First-principles data

Ge(111), each top Ge atom capped by one H, after adsorption of 6.4 H nm⁻², removal of one surface atom as GeH2(g), 1.25 nm² cell
functional: RPBE//r2SCAN+rVV10
remark: not checked against measurements; a rebuilt layer, which a real surface needn't reach; an upper bound
E_removal (easiest site found, any ligands from the surface): 1.77 eV

4H-SiC(11-20), clean before adsorbing 22.4 O nm⁻², removal of one surface atom as Si(g), 1.07 nm² cell
functional: RPBE//r2SCAN+rVV10
remark: not checked against measurements; a lower structure may exist; a rebuilt layer, which a real surface needn't reach; an upper bound
E_removal (easiest site found, any ligands from the surface): 9.51 eV